At the DFT-PBEsol level, the band of the free O-H stretch of hydrogen-bonded OH2 bonded to La (one mode per cell) at the reacting site after the step La-O-H* + Hf(NMe2)4 → La-O-Hf(NMe2)3* + HNMe2 (earlier: LaCp3 binds at O-H and loses Cp as CpH, then H2O replaces the grafted group's Cp with OH, releasing CpH (twice)) on α-cristobalite SiO2(101) with 4.9 single silanols per nm² (1.6 nm² cell) (remark: another conformer than in r2SCAN+rVV10; other bonds also changed, which the equation doesn't show; the product may have lower forms) shows an average interatomic distance in the bonds that stretch of 0.970 Å. At the rev-vdW-DF2 level, the band of the antisymmetric C-H stretch of CH2 bonded to C and N (mixed with the C-H stretch of CH3 bonded to N; one mode per cell) at the reacting site before the step N-Hf(NH2)(NEtMe)2* + NH3 → N-Hf(NH2)2(NEtMe)* + HNEtMe (earlier: Hf(NEtMe)4 binds at N-H and loses NEtMe as HNEtMe, then NH3 replaces the grafted group's NEtMe with NH2, releasing HNEtMe) on β-Si3N4(0001) with 6.0 NH2 and 6.0 NH per nm² (1.5 nm² cell) shows an average interatomic distance in the bonds that stretch of 1.116 Å.